DFT results

| crystal | symmetry | functional | electronic DOS at the Fermi energy [per eV per atom] |
|---|---|---|---|
| Sc9HfZr2 | P4/mmm | r2SCAN meta-GGA | 1.18 |
| Fe2Zn5 | P4/mbm | r2SCAN meta-GGA | 0.42 |
| Y5Sn2Si2 | Cmce | r2SCAN meta-GGA | 0.38 |
| Ru5Rh7 | Cmmm | r2SCAN meta-GGA | 0.91 |
| CuIn2 | Fm-3m | r2SCAN meta-GGA | 0.32 |
| Ti4V2Ge3C3 | C2/c | r2SCAN meta-GGA | 0.48 |
| Ag5Al | Pmmn | r2SCAN meta-GGA | 0.31 |
| TiFe2Co3 | Cmmm | r2SCAN meta-GGA | 0.33 |
| Ru2Ir | Pnma | r2SCAN meta-GGA | 0.75 |
| CaCu2Zn2 | I4/mmm | r2SCAN meta-GGA | 0.44 |
| CrCo3Ni4 | I4/mmm | r2SCAN meta-GGA | 0.76 |
| Pd5Te2 | C2/m | r2SCAN meta-GGA | 0.53 |
| Y2Nb4Al3C3 | C2/c | r2SCAN meta-GGA | 0.48 |
| Mg4Pt2Cu | R-3m | r2SCAN meta-GGA | 0.35 |
| ErIr3B2 | P6/mmm | r2SCAN meta-GGA | 0.28 |
| Y4AsP2 | Cmcm | r2SCAN meta-GGA | 0.47 |
| YIrIn4 | Cmcm | r2SCAN meta-GGA | 0.34 |
| CaPd4Si12 | Im-3 | r2SCAN meta-GGA | 0.46 |
| MnGa4 | Im-3m | r2SCAN meta-GGA | 0.22 |
| lanthanum monotelluride (LaTe) | P63/mmc | r2SCAN+rVV10 | 0.23 |
| Nb3NiSi3 | C2/m | r2SCAN meta-GGA | 0.49 |
| Sc4Pd3Zn2 | C2/m | r2SCAN meta-GGA | 0.56 |
| SrPtZnSi2 | I-4m2 | r2SCAN meta-GGA | 0.30 |
| Sc2Ni2Ga | C2/c | r2SCAN meta-GGA | 0.64 |
| Ba5Sb9 | Fdd2 | r2SCAN+rVV10 | 0.30 |
| Nb2Mn21B6 | Fm-3m | r2SCAN meta-GGA | 0.61 |
| ZrNb5Mo6 | Immm | r2SCAN meta-GGA | 0.67 |
| La3AgIn2 | P-3m1 | r2SCAN meta-GGA | 0.87 |
| Mo2Ir3B5 | Imm2 | r2SCAN meta-GGA | 0.31 |
| MgPdAu4 | C2/m | r2SCAN meta-GGA | 0.28 |
| Ca2Ir2AlSn3 | Cm | r2SCAN meta-GGA | 0.41 |
| Gd2Co2Al | Immm | r2SCAN meta-GGA | 0.76 |